Calculated properties

compound, system, theory, remark, "passivation reaction energy referenced to molecular Br₂ (E_F at Si mid-gap, negative = exothermic) [eV]", "passivation energy with HBr, releasing 1/2 H₂ (negative if exothermic, Fermi level at Si midgap) [eV]"
Si dangling bond (backed by three O) with added Br near the interface of SiO2 on Si(001), "within non-crystalline SiO₂, 3.1 Å from interface no. 1", HISS, "one site in one model; the site was built around H, so may be tight; a lower structure may be missing; not checked against measurements", -3.23, -2.67